First-principles data

| Crystal | Space group | Functional | Remark | Highest magnetic moment on any atom [μB] | μ_0M [T] | Absolute spin polarisation at the Fermi level [%] | Energy change from FM to the most stable non-FM ordering [meV per magnetic atom] |
|---|---|---|---|---|---|---|---|
| NaFe6Ge6 | Immm, orthorhombic | DFT (r2SCAN) | - | 2.44 | 0.00 | 0.00 | -33 |
| La3Tl | Pm-3m, cubic | DFT (r2SCAN) | the magnetic order is undecided | 0.23 | 0.09 | 17 | 3 |